Calculated properties

Compound; Space group; System; Functional; Remark; Result
Sc2Pd3Al(10-10); P-3m1, trigonal; 11.7 Å film; HSEsol; -; DOS within ~0.2 eV of E_F 0.476 states/eV per atom
YAg2Al(110); Fm-3m, cubic; 4.8 Å film; r2SCAN+rVV10; -; E_vac − E_F 3.53 eV
Sc5Pd4Zn(110); P4/mmm, tetragonal; 9.2 Å film; PET-MAD-S 1.6 (machine-learned potential); -; surface energy σ 1.32 J/m²
Co3Cu3Ni2; P2/m; -; rev-vdW-DF2; doubtful: it includes the strain energy of another functional's geometry; ΔH_f 0.12 eV/atom
CdZnTe2; P-4m2; neutral Cd-on-Te antisite (next to 4 Cd), 32-atom cell, from the pure elements; r2SCAN+D3(BJ); doubtful; formation enthalpy 3.28 eV
PtPd6Ag; P4/mmm; neutral Pt-on-Pd antisite (next to 2 Ag, 8 Pd and 2 Pt), 32-atom cell; HSE; -; DOS within ~0.4 eV of E_F 1.068 states/eV per atom
Ru5RhPt2(11-20); P3m1, trigonal; 5.4 Å film; GGA-PBEsol; -; surface energy σ 3.25 J/m²
Ge2N2O; Cmc2_1, orthorhombic; P incorporated on the N sublattice, 6.25% P; HSE; -; "a-axis lattice constant 9.370 Å; b 5.814 Å; c 5.182 Å; doped-site bond distance d_avg, averaged over the 3 nearest neighbours 2.240 Å; relative change in volume per atom 1.552 %"
La2PdAs; Cmcm; (110) surface, 8.1 Å film; vdW-DF-cx; doubtful: it includes the strain energy of another functional's geometry; surface energy σ 1.33 J/m²
In2PBi(110); I-42d, tetragonal; 4.5 Å film; HSE; -; computed E_g^dir 2.095 eV
KH3Cu2S2O10; C2/m; Au substituting for Cu, 1 in 4; r2SCAN+D3(BJ); -; "computed largest eigenvalue gap in the neighborhood of the Fermi level 2.493 eV; computed HOMO-LUMO energy gap ΔE_HL 0.220 eV"
Mg3Cd2HgTe6; Cm, monoclinic; neutral Mg antisite on the Cd site (site 2 of 2), 36-atom cell, from the pure elements; r²SCAN; -; formation enthalpy -0.99 eV
BaCu2Si; Pmmn, orthorhombic; neutral native Si interstitial, 32-atom cell, from the pure elements; r2SCAN+D3(BJ)+SOC; doubtful: it includes the strain energy of another functional's geometry; formation enthalpy 0.97 eV
BeSnSb2; -; (110)-oriented film, about 11 Å thick (on the ordered crystal's own axes), with As for the outermost Sb; GGA-PBEsol; -; VBM depth below vacuum 4.70 eV
RuRh2(11-20); P-3m1, trigonal; 4.0 Å film; MS-PBEl; -; DOS within ~0.2 eV of E_F 1.475 states/eV per atom
In2Ga2PSb3; R-3m; (11-20) surface, 7.9 Å film; r²SCAN; -; "avg. NN distance r_NN 2.665 Å; extent of the slab's atomic coordinates along the surface normal 8.452 Å; min. internuclear distance 2.622 Å"
anatase (titanium dioxide); -; Bi incorporated on the Ti sublattice, 1 in 10; r2SCAN+D3(BJ)-ATM; -; "total spin magnetic moment of the cell 1 μB; largest local spin magnetic moment μ_spin 0.148 μB"
KCeSe4; P4/nbm; (100) surface, 12.5 Å film; PET-OMat-S (machine-learned potential); -; surface energy σ 0.42 J/m²
CaSc2MoO6; R3; Cl substituting for O (4-fold site), 1 in 24; r²SCAN; doubtful: the cells may differ in a second way, such as a distortion that only some of them made, so their differences needn't come from the stated change; relative change in volume per atom 3.006 %
MnRu5; P2/m, monoclinic; -; PET-OMat-S (machine-learned potential); -; compression modulus 204 GPa
BeCdSSe; P3m1, trigonal; -; HSE; -; "computed largest eigenvalue gap in the neighborhood of the Fermi level 2.046 eV; computed HOMO-LUMO energy gap ΔE_HL 2.046 eV"
InGaAl2P2Sb2(010); Cm, monoclinic; 6.2 Å film; PBEsol+D3(BJ); -; computed E_g^dir 0.784 eV
Sr6AlGaO2; Fm-3m, cubic; -; BLYP; -; Debye temperature derived from elastic moduli 239.8 K
PtIn2; Fm-3m, cubic; Sn incorporated on the Pt sublattice, 1 in 8; HSE; -; DOS within ~0.4 eV of E_F 0.320 states/eV per atom
Sc2PtSn; P21/m; neutral Pt-on-Sn antisite, 32-atom cell; r²SCAN; -; "mean radial displacement of the defect's first coordination shell (positive outward) -0.109 Å; maximum host-atom displacement Δr_max 0.228 Å"
HfAuIn; P-6m2, hexagonal; Al incorporated on the In sublattice, 1 in 12; HISS; doubtful; DOS within ~0.4 eV of E_F 0.352 states/eV per atom
TaPtSe2Te2; P-3m1; -; rVV10; -; DOS within ~0.4 eV of E_F 0.426 states/eV per atom
Ti3Ni(001); Cmcm, orthorhombic; 8.2 Å film; HSE12s; -; computed energy band gap 0.00 eV
Fe3Co5(11-20); P3m1, trigonal; 6.1 Å film; GGA-PBEsol; -; E_vac − E_F 4.32 eV
Zr3W3N4(100); C2, monoclinic; 15.7 Å film; r2SCAN+SOC; -; DOS within ~0.2 eV of E_F 0.460 states/eV per atom
Mg2Cd3Se3Te2; R3m; (11-20) surface, 4.4 Å film; TM; -; VBM depth below vacuum 5.85 eV
IrAsTe; P21/c; (001) surface, 9.3 Å film; LDA; -; electron affinity (EA) 4.89 eV